Calculated properties

m-hafnium dioxide, Ca substituting for Hf paired with S substituting for O, charge +1, spin 1/2, on the O site with 3 Hf at a mean 2.08 Å, about C1 symmetry, nucleus: Hf with 6 O at 2.02 to 2.20 Å and 1 S at 2.50 Å, 2.5 Å from the atom with the most spin | r2SCAN on HSE06 geometries (remark: this charge is never the stable one; the isotropic part lacks core polarization) | ¹⁷⁷Hf isotropic hyperfine parameter a_iso: -11.9 MHz | ¹⁷⁷Hf anisotropic hyperfine parameter b (A∥ = a + 2b): 0.70 MHz